First-principles data

We ran r²SCAN on Ga solute atom at the [001] symmetric tilt Σ5 (210) grain boundary in face-centred cubic Ag (1 solute atom per 0.75 nm²) (remark: not checked against measurements) and found that its FS segregation energy with the solute in its most stable site on either fracture surface, substitutional site in bulk Ag as zero (negative = bound) is -0.30 eV.